First-principles data

| compound | space group | method | average DOS within approximately ±0.2 eV of the Fermi level [states/eV per atom] |
|---|---|---|---|
| ScSe3 | No. 63 | rev-vdW-DF2 | 0.211 |